DFT results

Formula  Case  Functional  Reactant Ru-N distance to the leaving group [angstrom]  Summed Wiberg-Mayer bond order to the departing ligand  q_Bader(LG), reactant (LG = leaving group) [e]  Electronic dissociation energy to unrelaxed fragments [kJ mol⁻¹]
gas-phase reaction Ru(nacnac)3 → Ru(nacnac)2 + nacnac  nacnac: N,N'-dimethyl-2,4-pentanediiminato  PBE0-D3(BJ)  2.120  0.85  -0.54  469